First-principles data

| formula | case | theory | remark | diffusion cross section at 100 eV [Å²] | diffusion cross section at 300 eV [Å²] | diffusion cross section at 1000 eV [Å²] | diffusion cross section at 3000 eV [Å²] |
|---|---|---|---|---|---|---|---|
| free pair of neutral lutetium atoms | lowest electronic state found, classical scattering, repulsive part of the potential, vs. center-of-mass energy | scalar-relativistic LDA | not checked against measurements | 5.00 | 3.34 | 2.04 | 1.22 |